Computed values

According to PBEsol (partly with r2SCAN force constants) + T-matrix and Boltzmann transport, Mg on C's site in 3C-SiC [F-43m] (charge +4, Mg relaxed off the site, like an interstitial beside a vacancy, no free-carrier scattering, 1e20 defects/cm³) (remark: the same calculation in r2SCAN missed its lab check on dopants that give free carriers; may not be converged in the phonon mesh; from a small supercell, whose images affect the defect strongly) has a lattice thermal conductivity at 300 K (with only the defect's mass change) of 431 W/(m K).